PBEsol on r2SCAN+rVV10 geometries run on free-standing HfO2 slab (parent phase: monoclinic P21/c, orientation: (111), cation layers: 5), 49 Å² surface cell, 6 H2O added to each of the top and bottom faces (remark: the same calculation in r2SCAN+rVV10 missed its lab check) finished: surface energy σ (mean of both faces, relative to the crystal and free H2O at 0 K) = -0.7 J/m², adsorption energy per H2O relative to the bare film (negative if favorable) = -1.084 eV